Compound; Case; Theory; Remark; Frozen-atom removal energy (to take neutral H2O far away with every atom frozen) [eV]
hydroxylated monoclinic HfO2(-111), with 2.3 terminal OH, 2.3 bridging OH and 2.3 H2O per nm²; recoil ejection of H2O from the surface, kick along the outward normal to the group H2O as a whole, which has 1 O-Hf bond to the surface and whose O lies 0.25 Å below the highest atom, 1.31 nm² cell at 0 K; r2SCAN+rVV10 on r2SCAN geometries; not checked against measurements; 1.82